Q: What does r2SCAN with spin–orbit coupling give for holes in AgC6F5 (pentafluorophenylsilver) [Cmcm]?
A: The Seebeck coefficient at 900 K and a carrier concentration of 1e+18 cm⁻³ is 676 μV K⁻¹, the Seebeck coefficient at 900 K and a carrier concentration of 1e+19 cm⁻³ is 478 μV K⁻¹, the Seebeck coefficient at 900 K and a carrier concentration of 1e+20 cm⁻³ is 281 μV K⁻¹ and the Seebeck coefficient at 900 K and a carrier concentration of 1e+21 cm⁻³ is 92 μV K⁻¹.

Q: What does r²SCAN give for Al2CTe [I-42d]?
A: The formation enthalpy is -0.3 eV/atom.

Q: What does r2SCAN with spin–orbit coupling give for CuAu-I ordered In0.5Ga0.5As [P-4m2] (remark: The undoped crystal's own electrons and holes change the coefficient by 10 μV/K or more up to 10¹⁸ per cm³ at 600 K and up to 10¹⁹ at 900 K, and the second set's often at heavier doping and lower temperature too. Those values, of which some even have their sign reversed, hang on the gap, and on giving electrons and holes the same relaxation time. r2SCAN usually makes a gap too narrow. HSE06 gives these bands a gap of 0.59 eV)?
A: The intrinsic conductivity normalised by the relaxation time τ at 300 K is 0.0035 ×10¹⁸ per Ω m s, the intrinsic conductivity normalised by the relaxation time τ at 600 K is 0.15 ×10¹⁸ per Ω m s and the intrinsic conductivity normalised by the relaxation time τ at 900 K is 0.62 ×10¹⁸ per Ω m s.

Task: estimate the r2SCAN with spin–orbit coupling result for electrons in IrGeP [Pmn21] (remark: The undoped crystal's own electrons and holes change the coefficient by 10 μV/K or more up to 10¹⁸ per cm³ at 300 K, up to 10²⁰ at 600 K and up to 10²⁰ at 900 K, and the second set's often at heavier doping and lower temperature too. Those values, of which some even have their sign reversed, hang on the gap, and on giving electrons and holes the same relaxation time. r2SCAN usually makes a gap too narrow. HSE06 gives these bands a gap of 0.45 eV).
Answer: Seebeck coefficient at 600 K and a carrier concentration of 1e+18 cm⁻³ 90 μV K⁻¹, Seebeck coefficient at 600 K and a carrier concentration of 1e+19 cm⁻³ -41 μV K⁻¹, Seebeck coefficient at 600 K and a carrier concentration of 1e+20 cm⁻³ -221 μV K⁻¹ and Seebeck coefficient at 600 K and a carrier concentration of 1e+21 cm⁻³ -81 μV K⁻¹